We ran PET-OMAD-S (machine-learned potential) on Li2SnMoO6 [R3] (remark: without LO-TO splitting) and found that its maximum zone-center phonon frequency (no LO-TO splitting) is 823 1/cm.